DFT results

parallel bilayer of boron phosphide on WS2 midway between AbA Bc and AbA Ca stacking, site order bottom to top, uppercase = anion, coherently strained layers
functional: RPA@PBEsol on r2SCAN+rVV10 geometries
remark: not checked against measurements; sensitive to the layer spacing, which this method didn't relax
energy relative to AbA Bc stacking: 22.67 meV per unit cell